With GLLB-SC, we obtain for Li6FeH8 (space group Fm-3m) a theoretical offset of the lowest direct bandgap above the fundamental bandgap with the GLLB-SC functional of 0.00 eV.